DFT results

calcium pyrovanadate (Ca₂V₂O₇) (space group P1̄, #2), neutral v_Ca, Wyckoff 2i, x = 0.24, y = 0.84, z = 0.83, calcium-rich growth by r²SCAN -> E_form 10.8 eV